Calculated properties

Crystal, Space group, System, Theory, Remark, Result, experiment
scheelite-type yttrium orthovanadate, I4₁/a, "point defect Ge_V, 1 in 4", HSE06, -, calculated widest gap near the Fermi level 3.880 eV; calculated gap between filled and empty levels 0.000 eV; net spin moment of the cell 1 μB; largest spin moment on one atom 0.184 μB, undoped YVO4 (I41/amd): band gap 3.8 eV
tetragonal ZrTi₂Pt₉, P4/mmm, "neutral point defect V_Pt (site 4 of 4), 24-atom cell", HSE06, "doubtful: the average over energy may be far from the value at the Fermi level itself, and can even change the other way", density of states within about 0.4 eV of the Fermi level 0.288 states/eV per atom, -
CoNi2Sb, P4/mmm, -, HISS, -, density of states within about 0.4 eV of the Fermi level 0.473 states/eV per atom, -
tetragonal Hf₅RuZn₄, P4/mmm, "point defect Nb_Hf (site 1 of 3), 1 in 20", HSE06, -, calculated gap between filled and empty levels 0.000 eV, -
orthorhombic TiNi₂Cu, Pmmn, -, HLE17, -, calculated band gap 0.00 eV, -
SrHfCu4Al2, P-6m2, "Zn substituting for Cu (7-fold site), 1 in 16", HSE06, -, density of states within about 0.4 eV of the Fermi level 0.328 states/eV per atom, -
CsAlTe2, C2/c, -, r2SCAN, -, elastic Debye temperature 113.5 K, -
LiNbO3-type magnesium titanate, -, "point defect Zn_Mg, 1 in 8", r²SCAN+D3(BJ)-ATM, -, substitution energy 3.02 eV, -